DFT results

BEEF-vdW on rescaled rev-vdW-DF2 geometries run on diffusion of S toward the bulk at the stepped Ir(211) surface, from the most stable adsorbed state of S to its most stable absorbed state at depth ≤ 2.15 Å, at 1.4 atoms/nm² (remark: not checked against measurements; the saddle leads to a state with a displaced host atom) finished: overall barrier (without zero-point energy) = 4.11 eV
HSE run on interstitial O near the interface of Al2O3 on cation-terminated In0.5Ga0.5As(001), 0.7 Å into the In0.5Ga0.5As from interface 2, the lower cation-terminated (001) face of In0.5Ga0.5As against Al2O3, bonded to 1 Al + 1 Ga + 1 In at charge 0, bonded to 1 Al + 1 Ga at charge -2 (remark: one site in one model; one charge is only metastable; the defect moves or rebonds away from this site; not converged with the cell's size; this method missed its lab check) finished: transition level above valence band of In0.5Ga0.5As (0/-2) = 0.75 eV, transition level below conduction band of In0.5Ga0.5As (0/-2) = -0.23 eV, transition level above valence band of amorphous Al2O3 (0/-2) = 2.72 eV, transition level below conduction band of amorphous Al2O3 (0/-2) = 2.72 eV
r2SCAN+rVV10 run on α-cristobalite SiO2(101) with 4.9 single silanols per nm², band of the rock of CH3 bonded to N (mixed with the antisymmetric N-C stretch of CH3 bonded to N; the 2nd highest in wavenumber of 3 such; 8 modes per cell) at the reacting site after the step O-H* + Mo(NMe2)4 → O-Mo(NMe2)3* + HNMe2, 1.6 nm² cell (remark: such values missed their lab check in r2SCAN+rVV10; the product may have lower forms) finished: harmonic wavenumber (intensity-weighted mean) = 1065 cm-1, harmonic wavenumber with D in place of H = 835 cm-1
ωB97M-V//ωB97X-D3(BJ) run on the gas-phase ligand exchange GeH3CH2CH3 + Zn(C2H5)2 → GeH2(CH2CH3)2 + ZnH(C2H5) (remark: not checked against measurements) finished: activation enthalpy at 298 K (from separated reactants, singlet path) = 136.6 kJ/mol